First-principles data

Task: estimate the DD-RSH-CAM result for a hydrogen interstitial defect (Hᵢ) in Mg1 Se8 Zn7 in #216 (ordered alloy) (remark: a lower state may be missing; this method missed its lab check).
Answer: highest stable charge 1 e and lowest stable charge -1 e

Q: What does DD-PBE0 on HSE06 geometries give for tin-site bismuth (BiSn) in cassiterite (SnO₂) (charge 0, spin 1/2, about D2h symmetry, nucleus: Sn with 6 O at 2.06 to 2.07 Å, 4.75 Å from the atom with the most spin, mean of 4 alike) (remark: the isotropic part lacks core polarization)?
A: The isotropic ¹¹⁹Sn hyperfine coupling a is -36.1 MHz and the axial ¹¹⁹Sn hyperfine coupling b (A∥ = a + 2b) is -0.18 MHz.